DFT results

Compound & Space group & System & Functional & Remark & Result \\
\hline
ZnAu$_4$Ge (010) surface & No. 70 & 4.5-Å-thick slab & hybrid DFT (HSE06) & - & calculated energy band gap 0.0 eV \\
Ga$_2$Al$_3$NP$_4$ & No. 1 & - & DFT (r2SCAN) & - & average volume per atom 18 Å³/atom \\
Ga$_6$P$_3$As$_2$Sb & No. 25 & neutral Sb self-interstitial ($\mathrm{Sb_{i}}$), 24-atom cell, chemical potentials of the pure elements & DFT (PBEsol) & - & defect formation enthalpy ΔH$_f$ 3.1 eV \\
ordered Cd$_{0.25}$Zn$_{0.75}$S & No. 8 & - & GAM & doubtful: it includes the strain energy of another functional's geometry & heat of formation -0.6 eV/atom \\
NiAl2O4 & I41/amd & Na substituting for Ni, 1 in 4 & DFT (r2SCAN) & doubtful: it includes the strain energy of another functional's geometry & energy of substitution -1.7 eV \\
PtRu$_6$Nb$_5$ & No. 71 & - & PET-OMAD-S (machine-learned potential) & - & average volume per atom 15 Å³/atom \\
Hg$_4$CdSe$_3$Te$_2$ & No. 8 & neutral antisite Te on the Se sublattice (TeSe) (site 2 of 3), 30-atom cell, chemical potentials of the pure elements & MS0 & doubtful: it includes the strain energy of another functional's geometry & defect formation enthalpy ΔH$_f$ -0.1 eV \\
SnZn$_8$Mg$_3$ & No. 156 & neutral Zn-site vacancy (VZn) (site 3 of 4), 36-atom cell, chemical potentials of the pure elements & vdW-DF3-opt1 & doubtful: it includes the strain energy of another functional's geometry & defect formation enthalpy ΔH$_f$ 0.5 eV \\
Cr$_2$Ti$_2$C$_3$N & No. 166 & neutral Ti-site vacancy (VTi), cell size N$_{atoms}$ = 32 & PBEsol+DMFT & - & maximum long-time d-shell magnetic moment in the paramagnetic phase 0.697 μ_B; largest unscreened (instantaneous) d-shell local moment 2.022 μ_B \\
ScTiIr & P31m & W substituting for Ti, 1 in 9 & HSE12s & - & near-Fermi-level density of states (DOS, window half-width ≈ 0.4 eV) 0.721 states/eV per atom \\
Mg3RhCu2In3 & P-62m & (10-10) surface, 19.7 Å film & HISS & doubtful: it includes the strain energy of another functional's geometry & surface energy γ 0.9 J/m2 \\
In$_2$ZnSc (001) surface & No. 63 & 9.9-Å-thick slab & DFT (PBEsol) & - & near-Fermi-level density of states (DOS, window half-width ≈ 0.2 eV) 0.746 states/eV per atom \\